Al at the Σ13 (510)[001] STGB in fcc Cu, solute replacing Cu at 1.9 Å from the GB plane, coverage of 1 atom per 0.98 nm²
functional: r²SCAN
remark: this method missed its lab check
segregation energy relative to a substitutional site in bulk Cu (negative = favorable segregation): -0.03 eV